Calculated properties

According to r2SCAN shifted to the HSE06 gap, NaCuZnF6 (No. 163) has a direct absorption onset at α = 1 μm⁻¹ of 3.86 eV, a calculated absorption edge offset above Eg of 0.05 eV, a direct absorption onset at α = 10 μm⁻¹ of 3.93 eV, a direct-transition absorption coefficient α(589 nm) of 0.00 per μm and a η_max of an ideal 0.5 μm thick solar cell (direct transitions only) of 0.1 %.
According to r2SCAN shifted to the HSE06 gap + SOC, Pb(N3)Br (No. 62) has a direct absorption onset at α = 1 μm⁻¹ of 3.33 eV, a calculated absorption edge offset above Eg of 0.35 eV, a direct absorption onset at α = 10 μm⁻¹ of 3.38 eV, a direct-transition absorption coefficient α(589 nm) of 0.00 per μm and a η_max of an ideal 0.5 μm thick solar cell (direct transitions only) of 1.9 %.
According to r2SCAN+rVV10 shifted to the HSE06 gap, C22H16Ag4N14O12 (P-1) has a direct absorption onset at α = 1 μm⁻¹ of 3.83 eV, a calculated absorption edge offset above Eg of 0.05 eV, a direct absorption onset at α = 10 μm⁻¹ of 4.51 eV, a direct-transition absorption coefficient α(589 nm) of 0.00 per μm and a η_max of an ideal 0.5 μm thick solar cell (direct transitions only) of 0.2 %.
At the r2SCAN+U shifted to the HSE06 gap level, fergusonite cerium niobate shows a direct absorption onset at α = 1 μm⁻¹ of 3.07 eV, a calculated absorption edge offset above Eg of 0.16 eV, a direct absorption onset at α = 10 μm⁻¹ of 6.19 eV, a direct-transition absorption coefficient α(589 nm) of 0.00 per μm and a η_max of an ideal 0.5 μm thick solar cell (direct transitions only) of 3.7 %.
According to r2SCAN+U shifted to the HSE06 gap, Cu2MnZr8(PO4)12 (No. 2) has a direct absorption onset at α = 1 μm⁻¹ of 4.47 eV, a calculated absorption edge offset above Eg of 0.62 eV, a direct absorption onset at α = 10 μm⁻¹ of 6.74 eV, a direct-transition absorption coefficient α(589 nm) of 0.00 per μm and a η_max of an ideal 0.5 μm thick solar cell (direct transitions only) of 0.0 %.
At the r2SCAN+U shifted to the HSE06 gap level, NiCrO4 (Cmcm) shows a direct absorption onset at α = 1 μm⁻¹ of 3.20 eV, a calculated absorption edge offset above Eg of 0.04 eV, a direct absorption onset at α = 10 μm⁻¹ of 3.56 eV, a direct-transition absorption coefficient α(589 nm) of 0.00 per μm and a η_max of an ideal 0.5 μm thick solar cell (direct transitions only) of 2.8 %.
According to r2SCAN shifted to the HSE06 gap + SOC, BaPbZn2F8 (No. 82) has a direct absorption onset at α = 1 μm⁻¹ of 6.22 eV, a calculated absorption edge offset above Eg of 0.01 eV, a direct absorption onset at α = 10 μm⁻¹ of 6.30 eV, a direct-transition absorption coefficient α(589 nm) of 0.00 per μm and a η_max of an ideal 0.5 μm thick solar cell (direct transitions only) of 0.0 %.
At the r2SCAN+rVV10 shifted to the HSE06 gap level, SrAl4Se7 (Pmn21) shows a direct absorption onset at α = 1 μm⁻¹ of 3.76 eV, a calculated absorption edge offset above Eg of 0.23 eV, a direct absorption onset at α = 10 μm⁻¹ of 4.22 eV, a direct-transition absorption coefficient α(589 nm) of 0.00 per μm and a η_max of an ideal 0.5 μm thick solar cell (direct transitions only) of 0.4 %.
At the r2SCAN+rVV10 shifted to the HSE06 gap level, KAg2YCl6 (R3) shows a direct absorption onset at α = 1 μm⁻¹ of 4.89 eV, a calculated absorption edge offset above Eg of 0.85 eV, a direct absorption onset at α = 10 μm⁻¹ of 5.09 eV, a direct-transition absorption coefficient α(589 nm) of 0.00 per μm and a η_max of an ideal 0.5 μm thick solar cell (direct transitions only) of 0.0 %.
At the r2SCAN+U+rVV10 shifted to the HSE06 gap level, RbMn2Cl5 (No. 63) shows a direct absorption onset at α = 1 μm⁻¹ of 5.37 eV, a calculated absorption edge offset above Eg of 0.25 eV, a direct absorption onset at α = 10 μm⁻¹ of 6.08 eV, a direct-transition absorption coefficient α(589 nm) of 0.00 per μm and a η_max of an ideal 0.5 μm thick solar cell (direct transitions only) of 0.0 %.
According to r2SCAN+rVV10 shifted to the HSE06 gap, K5PaS5 (No. 12) has a direct absorption onset at α = 1 μm⁻¹ of 3.24 eV, a calculated absorption edge offset above Eg of 0.05 eV, a direct absorption onset at α = 10 μm⁻¹ of 3.27 eV, a direct-transition absorption coefficient α(589 nm) of 0.00 per μm and a η_max of an ideal 0.5 μm thick solar cell (direct transitions only) of 2.6 %.
At the r2SCAN shifted to the HSE06 gap + SOC level, KCaBiF6 (P-6) shows a direct absorption onset at α = 1 μm⁻¹ of 5.79 eV, a calculated absorption edge offset above Eg of 0.09 eV, a direct absorption onset at α = 10 μm⁻¹ of 5.90 eV, a direct-transition absorption coefficient α(589 nm) of 0.00 per μm and a η_max of an ideal 0.5 μm thick solar cell (direct transitions only) of 0.0 %.
At the r2SCAN+rVV10 shifted to the HSE06 gap level, SrCaS2 (No. 129) shows a direct absorption onset at α = 1 μm⁻¹ of 3.97 eV, a calculated absorption edge offset above Eg of 0.58 eV, a direct absorption onset at α = 10 μm⁻¹ of 4.15 eV, a direct-transition absorption coefficient α(589 nm) of 0.00 per μm and a η_max of an ideal 0.5 μm thick solar cell (direct transitions only) of 0.1 %.
According to r2SCAN+rVV10 shifted to the HSE06 gap, GdBiO2Br2 (No. 99) has a direct absorption onset at α = 1 μm⁻¹ of 3.83 eV, a calculated absorption edge offset above Eg of 0.50 eV, a direct absorption onset at α = 10 μm⁻¹ of 4.54 eV, a direct-transition absorption coefficient α(589 nm) of 0.00 per μm and a η_max of an ideal 0.5 μm thick solar cell (direct transitions only) of 0.3 %.
At the r2SCAN+rVV10 shifted to the HSE06 gap level, Ba3OSe2 (No. 15) shows a direct absorption onset at α = 1 μm⁻¹ of 3.61 eV, a calculated absorption edge offset above Eg of 0.05 eV, a direct absorption onset at α = 10 μm⁻¹ of 3.90 eV, a direct-transition absorption coefficient α(589 nm) of 0.00 per μm and a η_max of an ideal 0.5 μm thick solar cell (direct transitions only) of 0.8 %.
At the r2SCAN+rVV10 shifted to the HSE06 gap level, C14H23NO2 (P-1) shows a direct absorption onset at α = 1 μm⁻¹ of 6.21 eV, a calculated absorption edge offset above Eg of 0.21 eV, a direct absorption onset at α = 10 μm⁻¹ of 6.33 eV, a direct-transition absorption coefficient α(589 nm) of 0.00 per μm and a η_max of an ideal 0.5 μm thick solar cell (direct transitions only) of 0.0 %.
At the r2SCAN+rVV10 shifted to the HSE06 gap level, In2(SO4)3·5H2O (No. 2) shows a direct absorption onset at α = 1 μm⁻¹ of 6.93 eV, a calculated absorption edge offset above Eg of 0.60 eV, a direct absorption onset at α = 10 μm⁻¹ of 7.54 eV, a direct-transition absorption coefficient α(589 nm) of 0.00 per μm and a η_max of an ideal 0.5 μm thick solar cell (direct transitions only) of 0.0 %.
At the r2SCAN+U shifted to the HSE06 gap level, AgCoF3 (C2/m) shows a direct absorption onset at α = 1 μm⁻¹ of 3.63 eV, a calculated absorption edge offset above Eg of 0.86 eV, a direct absorption onset at α = 10 μm⁻¹ of 4.96 eV, a direct-transition absorption coefficient α(589 nm) of 0.00 per μm and a η_max of an ideal 0.5 μm thick solar cell (direct transitions only) of 1.3 %.
According to r2SCAN shifted to the HSE06 gap, Ac2HgO4 (No. 12) has a direct absorption onset at α = 1 μm⁻¹ of 4.07 eV, a calculated absorption edge offset above Eg of 0.52 eV, a direct absorption onset at α = 10 μm⁻¹ of 4.55 eV, a direct-transition absorption coefficient α(589 nm) of 0.00 per μm and a η_max of an ideal 0.5 μm thick solar cell (direct transitions only) of 0.1 %.
At the r2SCAN+U shifted to the HSE06 gap level, Mg3FeO4 (No. 11) shows a direct absorption onset at α = 1 μm⁻¹ of 4.42 eV, a calculated absorption edge offset above Eg of 1.53 eV, a direct absorption onset at α = 10 μm⁻¹ of 5.69 eV, a direct-transition absorption coefficient α(589 nm) of 0.00 per μm and a η_max of an ideal 0.5 μm thick solar cell (direct transitions only) of 1.3 %.
At the r2SCAN+U+rVV10 shifted to the HSE06 gap level, Rb2GaTiCl6 (No. 12) shows a direct absorption onset at α = 1 μm⁻¹ of 3.05 eV, a calculated absorption edge offset above Eg of 0.25 eV, a direct absorption onset at α = 10 μm⁻¹ of 3.20 eV, a direct-transition absorption coefficient α(589 nm) of 0.00 per μm and a η_max of an ideal 0.5 μm thick solar cell (direct transitions only) of 4.5 %.
At the r2SCAN+U shifted to the HSE06 gap level, Ca8Fe5Al3O20 (No. 1) shows a direct absorption onset at α = 1 μm⁻¹ of 4.08 eV, a calculated absorption edge offset above Eg of 0.48 eV, a direct absorption onset at α = 10 μm⁻¹ of 4.46 eV, a direct-transition absorption coefficient α(589 nm) of 0.00 per μm and a η_max of an ideal 0.5 μm thick solar cell (direct transitions only) of 0.1 %.
According to r2SCAN+rVV10 shifted to the HSE06 gap, Cs3AuTe2 (No. 167) has a direct absorption onset at α = 1 μm⁻¹ of 3.32 eV, a calculated absorption edge offset above Eg of 0.56 eV, a direct absorption onset at α = 10 μm⁻¹ of 3.61 eV, a direct-transition absorption coefficient α(589 nm) of 0.00 per μm and a η_max of an ideal 0.5 μm thick solar cell (direct transitions only) of 2.3 %.
At the r2SCAN+U shifted to the HSE06 gap level, Ra3Fe3TaSi2O14 (P321) shows a direct absorption onset at α = 1 μm⁻¹ of 4.30 eV, a calculated absorption edge offset above Eg of 0.21 eV, a direct absorption onset at α = 10 μm⁻¹ of 4.58 eV, a direct-transition absorption coefficient α(589 nm) of 0.00 per μm and a η_max of an ideal 0.5 μm thick solar cell (direct transitions only) of 0.0 %.